C15 LaRh2 (Fd-3m) by r2SCAN meta-GGA -> shear modulus 46 GPa, Young's modulus 124 GPa
ScAlN$_{2}$ (P3m1) by r2SCAN meta-GGA -> shear modulus 105 GPa, Young's modulus 266 GPa
CuInHfSe3 (Cmcm) by r2SCAN+rVV10 -> shear modulus 26 GPa, Young's modulus 65 GPa
Lu$_{2}$ZnS$_{4}$ (R$\bar{3}$m) by r2SCAN meta-GGA -> shear modulus 35 GPa, Young's modulus 92 GPa